Computed values

Crystal	Case	Functional	Remark	Smallest bond length d(Al–O) [Å]	Al-O bond length (max) [Å]	Surface–adsorbate Al–N bond length [Å]
amorphous Al2O3 with 7.2 OH per nm²	surface Al atom (bonded to 5 O, and to N of the adsorbate; 1.8 Å below the adsorbate-free surface's top heavy atom) beside intact adsorbed Mo(NMe2)4, coverage 0.90 per nm²	r²SCAN+rVV10	one small patch, and a learned potential made the glass; the surface is metastable, as it has a lower form; at best metastable, as a reacted form is lower	1.83	2.25	1.99